Simulation summary

According to r2SCAN, perovskite YTiO3 (Pnma) has a binding energy per atom relative to free atoms of 6.99 eV atom⁻¹.
At the r²SCAN+rVV10 level, Nb (Im-3m, No. 229) shows a binding energy per atom relative to free atoms of 6.77 eV atom⁻¹. In the lab, it shows a cohesive energy of 175 kcal/mol (298 K).
At the r2SCAN level, pyrope (Mg3Al2Si3O12) shows a binding energy per atom relative to free atoms of 6.13 eV atom⁻¹.
According to r2SCAN, YbCl2 (Pbca, No. 61) has a binding energy per atom relative to free atoms of 4.16 eV atom⁻¹.